When polar orthorhombic (Pca21) ZrO2 with Lu on 6.25% of the cation sites and compensating vacancies on 1.56% of the O sites ((111) film at 0% biaxial strain, one quasi-random Zr30Lu2O63 cell, uniform polarization reversal with the polar and spacer layers swapping roles) is calculated with HSE06 on r2SCAN+rVV10 geometries, the calculated energy gap (at the transition state) is 5.21 eV.
When BaTiO3 in the perovskite structure with 4 Na and 4 Nb substituting for Ba and Ti, respectively, per 8 f.u. (SQS (one configuration), zero-stress relaxation, space group Cc) is calculated with HSE06 on r2SCAN+rVV10 geometries (remark: not checked against measurements), the calculated energy gap is 3.18 eV.
When Al-doped ferroelectric ZrO2 (Pca21, 6.25% cation substitution, 1.56% of O sites vacant for charge compensation) with dopants filling adjacent (001) cation planes one after another (no external stress, supercell composition Zr30Al2O63) is calculated with LDA (remark: not checked against measurements), the calculated energy gap (counting any defect levels) is 3.85 eV.
We ran HSE06 on r2SCAN+rVV10 geometries on wurtzite Al0.67Sc0.33N with C on 4.17% of the anion sites and O on 4.17% of the anion sites (stress-free, one quasi-random Al32Sc16C2N44O2 cell) (remark: this method missed its lab check) and found that its calculated energy gap (counting any defect levels) is 3.67 eV.